First-principles data

Crystal  Space group  Case  Theory  Result
Zr3FeIr2ZnAl2  Amm2  -  DFT (r2SCAN)  ΔH_f -0.67 eV atom⁻¹
Pd3Si2Sr3  Pnma  -  DFT (r2SCAN)  4d orbital population per Pd atom (occupied states) 9.5; barycentre of the filled part of the Pd 4d band referenced to the Fermi energy -3.40 eV; 3p orbital population per Si atom (occupied states) 3.4; barycentre of the filled part of the Si 3p band referenced to the Fermi energy -2.69 eV
Ca2In5Bi  Pbam  -  DFT (r2SCAN)  reflectance (λ = 450 nm) 77 %; reflectance (λ = 550 nm) 78 %; reflectance (λ = 633 nm) 79 %; reflectance (λ = 650 nm) 80 %
Hf5N4Zr  C2/m  -  DFT (r2SCAN)  stiffness coefficient c44 110 GPa; stiffness coefficient c55 88.5 GPa; stiffness coefficient c66 133 GPa; stiffness coefficient c15 -24.6 GPa; stiffness coefficient c25 14.9 GPa; stiffness coefficient c35 24.9 GPa
CoIr7  Fm-3m  193Ir Mössbauer parameters  DFT (r2SCAN)  mean isomer shift δ with respect to metallic iridium 0.22 mm/s
Br6KNb  F-43m  -  hybrid DFT (HSE06)  theoretical smallest valence-to-conduction band separation at the same k-point 2.18 eV; theoretical electronic band gap E_g with SOC included 2.05 eV; theoretical spin-orbit-corrected direct band-gap energy 2.05 eV
Au3Ca3Si  C2/m  -  DFT (r2SCAN)  D(E_F) with spin-orbit interaction 0.46 per eV per atom
Co2Hf2Si3Ti  Cmcm  -  DFT (r2SCAN)  ΔH_f -0.79 eV atom⁻¹
C2CsI3N2  Pmmn  -  r2SCAN+rVV10  B/G 2.35; longitudinal speed of sound 2.10 km/s; transverse elastic wave velocity v_t 1.10 km/s; Debye-averaged speed of sound 1.23 km/s; Debye temperature 117 K; κ_min 0.25 W/m-K
TlTaOI4  C2  -  r2SCAN+rVV10  effective mass of electrons in the layer plane 0.43 m_e; electron DOS effective mass 2.2 m_e; conduction band effective density of states N_c at 300 K 8e+19 cm^-3; gap to the next-higher conduction band 2.23 eV; effective mass of holes 0.74 m_e; hole mass m_h along the layers 0.60 m_e
BrCl2MnRb  R-3m  -  r2SCAN+U+rVV10  hole eff. mass (ab plane) 3.1 m_e
Pt2RuSc3  P-3m1  -  DFT (r2SCAN)  ΔH_f -1.10 eV atom⁻¹
BClF6  P2_1/c  -  r2SCAN+rVV10  B/G 1.94; longitudinal speed of sound 3.26 km/s; transverse elastic wave velocity v_t 1.80 km/s; Debye-averaged speed of sound 2.01 km/s; Debye temperature 255 K; κ_min 0.69 W/m-K
CHoRh3  Pm-3m  -  DFT (r2SCAN)  free-carrier plasma frequency 1.96 eV; root mean square (RMS) electron velocity on the Fermi surface 4.80 ×10⁵ m/s; product of electrical resistivity ρ and carrier mean free path λ 72.7 ×10⁻¹⁶ Ω m²
Al2Au6Zn  Fmmm  -  DFT (r2SCAN)  principal EFG component V_zz at the Zn site -0.81 ×10²¹ V/m²; EFG asymmetry (Zn) 0.43; Zn NQCC (absolute value) 2.38 MHz; frequency of the uppermost Zn NQR line 0.691 MHz; principal EFG component V_zz at the Al site -0.56 ×10²¹ V/m²; EFG asymmetry (Al) 0.28
AuGaS2  Cc  -  DFT (r2SCAN)  modulus of rigidity 18.5 GPa; Young's modulus E 46.4 GPa; Poisson coefficient 0.26; crystallographic density D_x 6.26 g/cc; bulk modulus 28.5 GPa; universal elastic anisotropy index 2.0
Au4Ca3In7  C2/m  -  DFT (r2SCAN)  D(E_F) with spin-orbit interaction 0.36 per eV per atom
GaPPd6Sr2  R-3m  -  DFT (r2SCAN)  volume-normalized absorption cross section of a small nanosphere in water (400–700 nm) 19 μm²/μm³; volume-normalized absorption cross section of a small nanosphere in water (700–1350 nm) 6.1 μm²/μm³
Rh4SbSc3  R-3m  -  DFT (r2SCAN)  reflectance (λ = 450 nm) 36 %; reflectance (λ = 550 nm) 45 %; reflectance (λ = 633 nm) 43 %; reflectance (λ = 650 nm) 42 %
CaNbO8P2  C2/m  -  DFT (r2SCAN)  first-neighbor distance r(P–O) 1.49 Å; first-neighbor distance r(Nb–O) 1.96 Å; first-neighbor distance r(Ca–O) 2.33 Å
Bi2MgO5  P21/c  -  DFT (r2SCAN)  cell volume per atom 14.6 Å^3/atom
TaFe4Pd  F-43m  -  DFT (r2SCAN)  cell volume per atom 13.1 Å^3/atom
CaGa2S2Se2  Cccm  -  DFT (r2SCAN)  bulk modulus 39 GPa
Ba3Co4O12Sr  Pmm2  -  hybrid DFT (HSE06)  magnitude of the largest Co magnetic moment within atomic spheres 0.99 μB